First-principles data

1. Al₅AsSbP₃ [Pm, no. 6]: GGA-PBE (remark: doubtful: it includes the strain energy of another functional's geometry) energy of mixing from Al5AsSb4 and Al5AsP4 in the R3m structure 35.77 meV/atom